Simulation summary

Calculations on Si in Fd-3m (shear plane (111), shear direction [11-2], constant isotropic confining pressure 8 GPa, all other stresses relaxed, stress and strain zeroed after pressurization) with RPBE yield a true shear stress at a shear strain of 21% of 6.32 GPa, a true shear stress at a shear strain of 24.5% of 6.40 GPa, a true shear stress at a shear strain of 28% of 6.38 GPa and a true shear stress at a shear strain of 31.5% of 6.03 GPa.